According to r2SCAN+rVV10, Ca2Bi [I4/mmm] has a calculated Eg (direct) of 0.27 eV.
According to DFT (r2SCAN), trinickel tetrasulfide (Ni3S4) [Fd-3m] has a signed spin polarisation of the current (majority +, minority −) of 65 %, a lowest Drude plasma frequency in any crystal direction of 2.89 eV, an intraband plasma frequency maximised over crystal directions of 2.89 eV, a resistivity–mean free path product of 22.8 10⁻¹⁶ Ω m², a ρ × λ (best axis) of 22.8 10⁻¹⁶ Ω m² and a ρλ along the worst axis of 22.8 10⁻¹⁶ Ω m².
At the DFT (r2SCAN) level, YZn5 [P6/mmm] shows a volumetric mass density of 6.96 g/cm^3, a ΔE vs. competing phases of -7 meV atom⁻¹ and a D(EF) of 0.29 per eV per atom.
At the DFT (r2SCAN) level, yttrium pyrogermanate (Y2Ge2O7) [P2_1/c] shows an enthalpy of formation of -2.8 eV/atom.